| Crystal | System | Theory | Remark | Result |
|---|---|---|---|---|
| amorphous Si3N4 with 4.3 NH2 and 4.3 NH per nm² | reaction N-H* + Ru(tmm)(CO)3 → N-Ru(CO)3(tmm·H)* (Ru(tmm)(CO)3 = tricarbonyl(trimethylenemethane)ruthenium) at a full inhibitor layer of trichloro(propyl)silane (bound by Si(nPr)Cl3 + H* → SiC3H7Cl2* + HCl; 2.6 per nm²), 1.16 nm² cell, gas at 10 Pa | transition-state theory on HSE06-D3(BJ)//r2SCAN+rVV10 | not checked against measurements; a higher saddle may lie on the way; from a constrained structure, not a true saddle; its edge-sharing tetrahedra may be unusually reactive; one patch of a glass that a learned potential made; the product can fall back, so it assumes a further step that takes 1 s; the slab has a lower form; with estimated vibrations | log10(r$_{net}$ / s⁻¹) per site at 150 °C, competing reactions neglected -41.2; log10(r$_{net}$ / s⁻¹) per site at 250 °C, competing reactions neglected -35.9; log10(r$_{net}$ / s⁻¹) per site at 350 °C, competing reactions neglected -32.3 |
| amorphous Al2O3 with 7.2 OH per nm² | reaction O-[C3H9Si]* + GaMe3 → O-GaMe2* + [C3H9Si]Me (GaMe3 = trimethylgallium) at a full inhibitor layer of (dimethylamino)trimethylsilane (bound by SiMe3(NMe2) + H* → SiC3H9* + C2H7N; 2.7 per nm²), less one molecule per cell,, 1.11 nm² cell, gas at 10 Pa | transition-state theory on HSE06-D3(BJ)//r2SCAN+rVV10 | not checked against measurements; an unconfirmed saddle; one patch of a glass that a learned potential made; the slab has a lower form; with estimated vibrations | log10(r$_{net}$ / s⁻¹) per site at 150 °C, competing reactions neglected -15.1; log10(r$_{net}$ / s⁻¹) per site at 250 °C, competing reactions neglected -12.5; log10(r$_{net}$ / s⁻¹) per site at 350 °C, competing reactions neglected -10.9 |
| bare Cu(111) surface | reaction RuO4 → RuO3* + O* at a full inhibitor layer of HCOOH (bound by HCOOH → CHO2* + ½ H2; 6.7 per nm²), supercell area 1.48 nm², p$_{gas}$ = 10 Pa | transition-state theory on rev-vdW-DF2//r2SCAN+rVV10 | not checked against measurements; a surface atom is drawn up, over an unknown barrier; an unconfirmed saddle; the inhibitors move aside, over an unknown barrier; the product can fall back, so it assumes a further step that takes 1 s; with estimated vibrations | log10(r$_{net}$ / s⁻¹) per site at 150 °C, competing reactions neglected -7.6; log10(r$_{net}$ / s⁻¹) per site at 250 °C, competing reactions neglected -8.5; log10(r$_{net}$ / s⁻¹) per site at 350 °C, competing reactions neglected -9.1 |
| bare Ru(0001) surface | reaction Hf(NEtMe)4 → C12H31HfN4* + H* (by C-H scission; Hf(NEtMe)4 = tetrakis(ethylmethylamido)hafnium) at a full inhibitor layer of 3-hexyne (bound by hexyne → C6H9* + ½ H2; 3.2 per nm²), supercell area 1.57 nm², p$_{gas}$ = 10 Pa | transition-state theory on optB88-vdW//r2SCAN+rVV10 | not checked against measurements; assumes that the H is carried off; with estimated vibrations | log10(r$_{net}$ / s⁻¹) per site at 150 °C, competing reactions neglected -18.7; log10(r$_{net}$ / s⁻¹) per site at 250 °C, competing reactions neglected -16.5; log10(r$_{net}$ / s⁻¹) per site at 350 °C, competing reactions neglected -14.9 |
| methylated amorphous SiO2 (a model of SiOCH), with 2.8 Si-CH3 and 1.4 OH per nm², carrying the product of O-H* + Ru(EtCp)(dmpd) → O-Ru(EtCp)* + Hdmpd | reaction Ru(EtCp)* + H2 → RuH(EtCp)* + H* (with that H on an atom that held the fragment), supercell area 1.45 nm², p$_{gas}$ = 10 Pa | transition-state theory on ωB97M-V//r2SCAN+rVV10 | not checked against measurements; one patch of a glass that a learned potential made; the precursor's own reaction is doubtful; the product can fall back, so it assumes a further step that takes 1 s; the slab may have a lower form | log10(r$_{net}$ / s⁻¹) per site at 150 °C, competing reactions neglected -15.3; log10(r$_{net}$ / s⁻¹) per site at 250 °C, competing reactions neglected -14.3; log10(r$_{net}$ / s⁻¹) per site at 350 °C, competing reactions neglected -13.7; log10(r$_{net}$ / s⁻¹) per site at 450 °C, competing reactions neglected -13.2 |
| bare W(110) | reaction Mo(CO)6 → Mo(CO)5* + CO* at a full inhibitor layer of 2,2,6,6-tetramethyl-3,5-heptanedione (enol) (bound by Hthd → C11H19O2* + ½ H2; 1.3 per nm²), less one molecule per cell,, 1.48 nm² cell, gas at 10 Pa | transition-state theory on optB88-vdW//r2SCAN+rVV10 | not checked against measurements; an upper limit; with estimated vibrations | log10(r$_{net}$ / s⁻¹) per site at 150 °C, competing reactions neglected 4.2; log10(r$_{net}$ / s⁻¹) per site at 250 °C, competing reactions neglected 4.2; log10(r$_{net}$ / s⁻¹) per site at 350 °C, competing reactions neglected 4.1 |
| amorphous HfO$_{2}$ with 6.7 OH/nm² | reaction O-H* + benzaldehyde → O-(benzaldehyde·H)*, supercell area 1.19 nm², p$_{gas}$ = 10 Pa | transition-state theory on HSE06-D3(BJ)//r2SCAN+rVV10 | r2SCAN+rVV10 missed its lab check on sticking probabilities; one patch of a glass that a learned potential made; the product can fall back, so it assumes a further step that takes 1 s; with estimated vibrations | log10(r$_{net}$ / s⁻¹) per site at 150 °C, competing reactions neglected -8.1; log10(r$_{net}$ / s⁻¹) per site at 250 °C, competing reactions neglected -7.6; log10(r$_{net}$ / s⁻¹) per site at 350 °C, competing reactions neglected -8.7; log10(r$_{net}$ / s⁻¹) per site at 450 °C, competing reactions neglected -9.5 |